gaseous PtO2, name: platinum dioxide / PBE0-D3(BJ)//ωB97X-D3(BJ) (remark: not checked against measurements; the double hybrid and the other functionals disagree) / vertical IP: 11.34 eV / vertical photodetachment energy of the anion: 3.13 eV
gaseous TiHF, name: fluorohydridotitanium / CCSD(T)//ωB97X-D3(BJ) (remark: not checked against measurements) / vertical IP: 7.85 eV / adiabatic ionization energy: 7.61 eV / electron affinity (vertical): 0.73 eV
gaseous SrF, name: strontium monofluoride / CCSD(T)//ωB97X-D3(BJ) (remark: not checked against measurements) / vertical IP: 5.47 eV / adiabatic ionization energy: 5.40 eV / electron affinity (vertical): 0.98 eV / EA_ad: 0.99 eV / vertical photodetachment energy of the anion: 1.03 eV
gaseous GeMeEt, name: ethyl(methyl)germanium / B2GP-PLYP-D3(BJ)//ωB97X-D3(BJ) (remark: not checked against measurements) / vertical IP: 8.09 eV / adiabatic ionization energy: 7.66 eV / electron affinity (vertical): 0.43 eV / EA_ad: 0.55 eV / vertical photodetachment energy of the anion: 0.58 eV